Calculated properties

Q: What does r²SCAN give for Mg2In8Ga (P4/mmm)?
A: The indium 5s density of states at the Fermi energy per eV per indium atom is 0.13, the indium 5p density of states at the Fermi energy per eV per indium atom is 0.29, the gallium 4s density of states at the Fermi energy per eV per gallium atom is 0.13 and the gallium 4p density of states at the Fermi energy per eV per gallium atom is 0.22.

Task: estimate the r²SCAN result for Ca3Zn3Al2 (Pnma, No. 62).
Answer: calcium 3d density of states at the Fermi energy per eV per calcium atom 0.60, zinc 3d density of states at the Fermi energy per eV per zinc atom 0.011 and aluminum 3p density of states at the Fermi energy per eV per aluminum atom 0.65

Q: What does r²SCAN+rVV10 give for Ag2PbIrCl8 (P2/m)?
A: The silver 4d density of states at the Fermi energy per eV per silver atom is 0.64, the lead 6s density of states at the Fermi energy per eV per lead atom is 0.12, the lead 6p density of states at the Fermi energy per eV per lead atom is 0.010, the iridium 5d density of states at the Fermi energy per eV per iridium atom is 1.62 and the chlorine 3p density of states at the Fermi energy per eV per chlorine atom is 0.39.

Task: estimate the r²SCAN result for WPd6Ga (P4/mmm, No. 123).
Answer: tungsten 5d density of states at the Fermi energy per eV per tungsten atom 1.83, palladium 4d density of states at the Fermi energy per eV per palladium atom 0.25, gallium 4s density of states at the Fermi energy per eV per gallium atom 0.025 and gallium 4p density of states at the Fermi energy per eV per gallium atom 0.45

Q: What does r²SCAN give for PuRuAsH2 (Cmcm)?
A: The plutonium 6d density of states at the Fermi energy per eV per plutonium atom is 0.19, the plutonium 5f density of states at the Fermi energy per eV per plutonium atom is 1.54, the ruthenium 4d density of states at the Fermi energy per eV per ruthenium atom is 0.52, the arsenic 4s density of states at the Fermi energy per eV per arsenic atom is 0.022, the arsenic 4p density of states at the Fermi energy per eV per arsenic atom is 0.22 and the hydrogen 1s density of states at the Fermi energy per eV per hydrogen atom is 0.014.

Q: What does r²SCAN give for BaRu4P12 (Im-3, No. 204)?
A: The barium 5d density of states at the Fermi energy per eV per barium atom is 0.11, the ruthenium 4d density of states at the Fermi energy per eV per ruthenium atom is 0.42 and the phosphorus 3p density of states at the Fermi energy per eV per phosphorus atom is 0.14.

Q: What does r²SCAN+rVV10 give for Ag3AsSe4 (I-42m, No. 121)?
A: The silver 4d density of states at the Fermi energy per eV per silver atom is 0.002, the arsenic 4s density of states at the Fermi energy per eV per arsenic atom is 0.00, the arsenic 4p density of states at the Fermi energy per eV per arsenic atom is 0.00 and the selenium 4p density of states at the Fermi energy per eV per selenium atom is 0.004.

Q: What does r²SCAN give for Ni2Sn3 (P63/mmc, No. 194)?
A: The nickel 3d density of states at the Fermi energy per eV per nickel atom is 0.33, the tin 5s density of states at the Fermi energy per eV per tin atom is 0.043 and the tin 5p density of states at the Fermi energy per eV per tin atom is 0.22.

Task: estimate the r²SCAN result for FeNi3Pt4 (I4/mmm, No. 139).
Answer: iron 3d density of states at the Fermi energy per eV per iron atom 0.45, nickel 3d density of states at the Fermi energy per eV per nickel atom 1.28 and platinum 5d density of states at the Fermi energy per eV per platinum atom 0.48

Q: What does r²SCAN give for Zr4VSe8 (C2/m, No. 12)?
A: The zirconium 4d density of states at the Fermi energy per eV per zirconium atom is 0.86, the vanadium 3d density of states at the Fermi energy per eV per vanadium atom is 0.45 and the selenium 4p density of states at the Fermi energy per eV per selenium atom is 0.093.

Task: estimate the r²SCAN result for Cr2Ni5Ru (Immm).
Answer: chromium 3d density of states at the Fermi energy per eV per chromium atom 0.88, nickel 3d density of states at the Fermi energy per eV per nickel atom 0.84 and ruthenium 4d density of states at the Fermi energy per eV per ruthenium atom 0.96

Q: What does r²SCAN give for YCo4Ga (F-43m, No. 216)?
A: The yttrium 4d density of states at the Fermi energy per eV per yttrium atom is 0.37, the cobalt 3d density of states at the Fermi energy per eV per cobalt atom is 1.33, the gallium 4s density of states at the Fermi energy per eV per gallium atom is 0.036 and the gallium 4p density of states at the Fermi energy per eV per gallium atom is 0.60.

Task: estimate the r²SCAN result for ScCo8 (I4/mmm, No. 139).
Answer: scandium 3d density of states at the Fermi energy per eV per scandium atom 0.24 and cobalt 3d density of states at the Fermi energy per eV per cobalt atom 0.44

Task: estimate the r²SCAN result for Sr2Au5Al3 (Ibam, No. 72).
Answer: strontium 4d density of states at the Fermi energy per eV per strontium atom 0.43, gold 5d density of states at the Fermi energy per eV per gold atom 0.077 and aluminum 3p density of states at the Fermi energy per eV per aluminum atom 0.55

Task: estimate the r²SCAN result for Y2Au6In (P-3m1).
Answer: yttrium 4d density of states at the Fermi energy per eV per yttrium atom 0.78, gold 5d density of states at the Fermi energy per eV per gold atom 0.067, indium 5s density of states at the Fermi energy per eV per indium atom 0.099 and indium 5p density of states at the Fermi energy per eV per indium atom 0.42

Q: What does r²SCAN give for La12MgGe5 (Immm, No. 71)?
A: The lanthanum 5d density of states at the Fermi energy per eV per lanthanum atom is 0.99, the lanthanum 4f density of states at the Fermi energy per eV per lanthanum atom is 0.088, the germanium 4s density of states at the Fermi energy per eV per germanium atom is 0.021 and the germanium 4p density of states at the Fermi energy per eV per germanium atom is 0.19.